Q: What does r²SCAN+rVV10 give for a tetragonal ZnGa$_{2}$S$_{4}$ (100)/cubic ZnS (100) stack?
A: The ideal work of separation is 1.89 J m⁻², the shortest distance across the interface is 2.23 angstrom and the interfacial dipole energy is -0.580 eV.

Q: What does r²SCAN+rVV10 give for a cubic BaF$_{2}$ (110)/tetragonal ScVO$_{4}$ (100) stack?
A: The ideal work of separation is 0.744 J m⁻², the shortest distance across the interface is 2.01 angstrom and the interfacial dipole energy is -2.34 eV.

Q: What does r²SCAN+rVV10 give for a face-centered cubic Pt (110)/full-Heusler Co$_{2}$FeAl (110) stack?
A: The ideal work of separation is 4.87 J m⁻², the shortest distance across the interface is 2.46 angstrom and the contact potential difference (CPD) is 0.566 eV.

Task: estimate the r²SCAN+rVV10 result for a face-centered cubic Pt (110)/rhombohedral CuAlO$_{2}$ (01$\bar{1}$2) stack (remark: this method failed a lab check: work of separation).
Answer: ideal work of separation 1.57 J m⁻²

Task: estimate the r²SCAN+rVV10 result for P63/mmc K3Sb(0001) on I41/amd CaCrO4(110).
Answer: ideal work of separation 0.772 J m⁻², shortest distance across the interface 2.53 angstrom and interfacial dipole energy -2.98 eV

Task: estimate the r²SCAN+rVV10 result for a cubic KCl (110)/rhombohedral CsICl$_{2}$ (01$\bar{1}$2) stack, lattice match 2.
Answer: ideal work of separation 0.296 J m⁻², shortest distance across the interface 2.87 angstrom and interfacial dipole energy -0.763 eV

Q: What does r²SCAN+rVV10 give for a cubic SrO (100)/triclinic HfZrO$_{4}$ (001) [baddeleyite (001)] stack?
A: The ideal work of separation is 1.62 J m⁻², the shortest distance across the interface is 2.12 angstrom and the interfacial dipole energy is -2.98 eV.

Q: What does r²SCAN+rVV10 give for a face-centered cubic Ag (111)/cubic GaP (110) stack, lattice match 3 (remark: this method failed a lab check: work of separation)?
A: The ideal work of separation is 1.23 J m⁻².

Q: What does r²SCAN+rVV10 give for a face-centered cubic Au (111)/cubic CuI (111)A stack, lattice match 3 (remark: this method failed a lab check: work of separation)?
A: The ideal work of separation is 0.942 J m⁻².

Task: estimate the r²SCAN+rVV10 result for a hexagonal NbSe$_{2}$ (0001)/InSe (0001) (P6$_{3}$/mmc) stack (remark: this method failed a lab check: work of separation).
Answer: ideal work of separation 0.273 J m⁻²

Task: estimate the r²SCAN+rVV10 result for Fm-3m VN(100) on P42/mnm Ti2N(110), fit 4.
Answer: ideal work of separation 4.10 J m⁻², shortest distance across the interface 1.89 angstrom and contact potential difference (CPD) 0.177 eV

Task: estimate the r²SCAN+rVV10 result for Fm-3m BaF2(110) on Fm-3m ZrO2(110), fit 2.
Answer: ideal work of separation 1.09 J m⁻², shortest distance across the interface 2.15 angstrom and interfacial dipole energy -1.44 eV